{"formula": "aminated monoclinic HfO2(001), with 3.8 bridging NH2 and 3.8 bridging OH per nm²", "case": "recoil ejection of OH from the surface, recoil group: whole OH, direction: outward normal, O-Hf bonds to surface: 2, depth of group's O below highest atom: 1.69 Å, cell: 1.06 nm², temperature: 0 K", "xc": "RPBE on r2SCAN geometries", "remark": "not checked against measurements", "frozen-geometry removal energy E_rem of neutral OH [eV]": 5.87}